{"compound": "HN(CH₃)₂ adsorbate on the Al/Sc-terminated Al₃Sc(111) facet", "method": "detailed balance with unit sticking on RPBE//rev-vdW-DF2", "remark": "the same calculation in rev-vdW-DF2 missed its lab check on binding energies", "log10 of the desorption rate constant in s⁻¹ (200 °C)": 12.3, "log10 of the desorption rate constant in s⁻¹ (300 °C)": 13.0, "log10 of the desorption rate constant in s⁻¹ (400 °C)": 13.5}
{"compound": "CH₃I on the γ-TiAl(110) surface terminated by Al", "method": "detailed balance with unit sticking on rev-vdW-DF2", "remark": "this method missed its lab check on binding energies", "log10 of the desorption rate constant in s⁻¹ (200 °C)": 10.9, "log10 of the desorption rate constant in s⁻¹ (300 °C)": 11.5, "log10 of the desorption rate constant in s⁻¹ (400 °C)": 11.9}
{"compound": "SiH₃F adsorbed on Ni-terminated δ-Ni₂Si(100) (axes b < a < c)", "method": "detailed balance with unit sticking on rev-vdW-DF2", "remark": "this method missed its lab check on binding energies", "log10 of the desorption rate constant in s⁻¹ (200 °C)": -2.4, "log10 of the desorption rate constant in s⁻¹ (300 °C)": 0.8, "log10 of the desorption rate constant in s⁻¹ (400 °C)": 3.1}
{"compound": "CH₂NH/Ru(101̄5)", "method": "detailed balance with unit sticking on RPBE//rev-vdW-DF2", "remark": "the same calculation in rev-vdW-DF2 missed its lab check on binding energies", "log10 of the desorption rate constant in s⁻¹ (200 °C)": 0.7, "log10 of the desorption rate constant in s⁻¹ (300 °C)": 3.6, "log10 of the desorption rate constant in s⁻¹ (400 °C)": 5.5}
{"compound": "WF₆(ads) on Si-terminated WSi₂(112), tetragonal phase", "method": "detailed balance with unit sticking on r2SCAN+rVV10//rev-vdW-DF2", "remark": "the same calculation in rev-vdW-DF2 missed its lab check on binding energies", "log10 of the desorption rate constant in s⁻¹ (200 °C)": 0.5, "log10 of the desorption rate constant in s⁻¹ (300 °C)": 3.0, "log10 of the desorption rate constant in s⁻¹ (400 °C)": 4.7}
{"compound": "c-CH₂CH₂CH₂CH₂CHCH/W(110)", "method": "detailed balance with unit sticking on r2SCAN+rVV10//rev-vdW-DF2", "remark": "the same calculation in rev-vdW-DF2 missed its lab check on binding energies", "log10 of the desorption rate constant in s⁻¹ (200 °C)": -6.5, "log10 of the desorption rate constant in s⁻¹ (300 °C)": -2.3, "log10 of the desorption rate constant in s⁻¹ (400 °C)": 0.7}
{"compound": "HCl/Mo(321)", "method": "detailed balance with unit sticking on r2SCAN+rVV10//rev-vdW-DF2", "remark": "the same calculation in rev-vdW-DF2 missed its lab check on binding energies; some starts fell apart, so it may be short-lived", "log10 of the desorption rate constant in s⁻¹ (200 °C)": 9.4, "log10 of the desorption rate constant in s⁻¹ (300 °C)": 10.2, "log10 of the desorption rate constant in s⁻¹ (400 °C)": 10.8}
{"compound": "AlClF₂ on Al-terminated Al₃Ta(110)", "method": "detailed balance with unit sticking on rev-vdW-DF2", "remark": "this method missed its lab check on binding energies", "log10 of the desorption rate constant in s⁻¹ (200 °C)": -8.0, "log10 of the desorption rate constant in s⁻¹ (300 °C)": -3.6, "log10 of the desorption rate constant in s⁻¹ (400 °C)": -0.6}